Task: estimate the PBEsol result for NiVO(OH)4·H2O in P1.
Answer: largest local moment 1.44 Bohr magnetons, saturation magnetic polarisation Js 0.00 T and energy of the lowest non-ferromagnetic order relative to the ferromagnetic state -50 meV per magnetic atom

Q: What does r2SCAN give for Pb2YAgSe4 in C2/m, no. 12?
A: The calculated density is 7.11 g/cm³, the energy above the lowest-energy combination of other phases is 31 meV per atom and the cohesive energy is 3.87 eV/atom.

Q: What does r²SCAN+rVV10 give for Hf2SnSe5 in Pmmn?
A: The magnetic moment is 0.0 Bohr magnetons per atom.

Q: What does r²SCAN+rVV10 give for KTl2MnCl5 in P4/mmm, no. 123?
A: The largest local moment is 4.30 Bohr magnetons, the saturation magnetic polarisation Js is 0.00 T and the energy of the lowest non-ferromagnetic order relative to the ferromagnetic state is -73 meV per magnetic atom.